Calculated properties

r2SCAN+rVV10 predicts that a C atom (in C5H10O2; bonded to 2 O and C, and to C of the surface) of reacted tBuCOOH (turned into C6H13O2 (with CH3 from the slab, on Si)) on amorphous SiO₂ with 4.1 Si-CH₃ groups/nm² (coverage 0.69 per nm²) (remark: one small patch, and a learned potential made the glass; other products may be lower) has a distance from C to its nearest bonded O neighbour of 1.41 angstrom, a longest C–O bond length of 1.43 angstrom, a bond length d(C-C) of 1.55 angstrom, a d(C_ads–C_surf) of 1.51 angstrom and a height z (z = 0 at the top heavy atom of the adsorbate-free surface) of -0.4 angstrom.

r2SCAN+rVV10 predicts that a C atom (in C2H3O2; bonded to 2 O and C) of reacted acetic acid (split into C2H3O2 (on Hf) and H (on O)) on hydroxylated monoclinic HfO2(-111), with 2.3 terminal OH, 2.3 bridging OH and 2.3 H2O per nm² (coverage 0.76 per nm²) (remark: other products may be lower) has a distance from C to its nearest bonded O neighbour of 1.26 angstrom, a longest C–O bond length of 1.27 angstrom, a bond length d(C-C) of 1.50 angstrom and a height z (z = 0 at the top heavy atom of the adsorbate-free surface) of 1.1 angstrom.